{"compound": "Zr3NbTa2Au4", "space_group": "Amm2", "method": "r²SCAN+SOC", "remark": "doubtful: it includes the strain energy of another functional's geometry", "ΔE_mix vs. I4/mmm Nb2TaAu2 and I4/mmm Zr2TaAu2 [meV per atom]": -0.420}
{"compound": "ZrNb3Ta2Au4", "space_group": "Amm2, #38", "method": "r²SCAN+SOC", "remark": "doubtful: it includes the strain energy of another functional's geometry", "ΔE_mix vs. I4/mmm Nb2TaAu2 and I4/mmm Zr2TaAu2 [meV per atom]": -0.430}